We ran r2SCAN+rVV10 on anatase TiO2 with 1 Ca for Ti and 2 Ta for Ti in 8 formula units (lowest arrangement found, stress-free, space group P1, the ideal anatase cell's axes a ≤ b) (remark: not checked against measurements; the cell is polar, so this may be a frozen ferroelectric's response; includes local shifts around the defects) and found that its polarization estimated from nominal ionic charges is 9.8 μC/cm².